Within DFT (PBEsol), Sn_i in 4H-SiC in P6_3mc, #186 (in the lowest-lying minimum on its diffusion path) (remark: depends on the cell's size; not checked against measurements) is found to have an Ω_rel at q = 0 of 24.5 Å³.
Ru_Sc in Al3Sc intermetallic in Pm-3m, #221 was studied in DFT (r2SCAN), where its relaxation volume in a 216-site supercell equals -7.8 Å³, its nearest defect atom–Al distance equals 2.52 angstrom, its Ru defect-atom offset from the site center, Δr equals 0.50 angstrom and its Bader charge of the Ru defect atom equals -2.81 e.
Al_i in diamond cubic Si (in the lowest-lying minimum on its diffusion path) was studied in DFT (PBEsol) (remark: a rival form or path lies close; the same calculation in r2SCAN missed its lab check), where its relaxation volume in charge state +1 with the Fermi level at the valence band maximum equals 11.6 Å³ and its relaxation volume (charge state +1, electron reservoir at the CBM) equals 8.6 Å³.
V_O–Al_Hf in monoclinic HfO2 in P2_1/c, #14 (lowest-energy structure taken separately for each charge) was studied in hybrid DFT (HSE06) (remark: not checked against measurements), where its relaxation volume in charge state -1 with the Fermi level at the valence band maximum equals -4.9 Å³, its relaxation volume (charge state -1, electron reservoir at the CBM) equals -5.0 Å³, its slope of defect formation energy vs. (001) biaxial tensile strain, charge state -1, Fermi level at VBM equals 121 meV/% and its formation energy change per unit tensile strain under [100] uniaxial stress, q = -1, E_F at the valence band maximum equals -12 meV/%.
V_Y–V_O in bixbyite Y2O3 (lowest-energy structure taken separately for each charge) was studied in DFT (r2SCAN) (remark: not checked against measurements), where its relaxation volume in charge state -2 with the Fermi level at the valence band maximum equals 9.6 Å³ and its relaxation volume (charge state -2, electron reservoir at the CBM) equals 0.9 Å³.
Within DD-r2SCAN, V_O–V_O in wurtzite BeO (lowest-energy structure taken separately for each charge) (remark: not checked against measurements) is found to have a relaxation volume in charge state +2 with the Fermi level at the valence band maximum of 3.3 Å³, a relaxation volume (charge state +2, electron reservoir at the CBM) of 19.6 Å³, a slope of defect formation energy vs. (001) biaxial tensile strain, charge state +2, Fermi level at VBM of 7 meV/%, a strain derivative of the defect formation energy for uniaxial stress along [100] (tensile strain positive), charge state +2, E_F at the VBM, minimum over defect orientations of -4 meV/% and a max ∂E_form/∂ε for [100] uniaxial stress, tension positive, maximum taken over orientations, charge state q = +2, ε_F = VBM of 6 meV/%.
Within DD-r2SCAN, Mn_Mg in periclase (MgO) (lowest-energy structure taken separately for each charge) (remark: not checked against measurements) is found to have an Ω_rel at q = 0 of 3.9 Å³.
Within RPBE, Cr on Al's site in B2 RuAl in Pm-3m (remark: not checked against measurements) is found to have a relaxation volume of -1.6 Å³, a strain derivative of the formation energy under tensile biaxial strain in the (001) plane of 20 meV/% and a strain derivative of the defect formation energy under uniaxial tension along [100] of 7 meV/%.